Calculated properties

According to LDA (VWN), a sheet of SrGe2As2 (R-3m) (1 layer) has a calculated VBM–CBM gap of 0.6 eV. At the DFT-PBEsol level, the (10-11) facet of MnFe6Ge6 (P6/mmm) (7.5 Å film) shows a magnetic moment per atom of 1.1 μB/atom.